DFT results

- α-N4Si3, -0.5% uniaxial deformation along [11-20]: GFN1-xTB (tight binding) (remark: doubtful) directionally averaged hole effective mass (harmonic mean) 2.494 m₀
- Ga2AlN3 [Cm], -4.5% biaxial strain in the (100) plane, other dimensions held: DFT-PBE directionally averaged hole effective mass (harmonic mean) 0.594 m₀, E_strained − E_unstrained 67.80 meV atom⁻¹, half-trace of the in-plane stress tensor (compression negative) -23.06 GPa
- orthorhombic LiNa5S6 [Amm2], (001) in-plane biaxial strain of -2.25%, no out-of-plane cell relaxation: DFT (LDA) directionally averaged hole effective mass (harmonic mean) 0.915 m₀
- cubic ordered BaHf0.25Zr0.75O3 [Im-3m]: DFT-PBE directionally averaged hole effective mass (harmonic mean) 1.190 m₀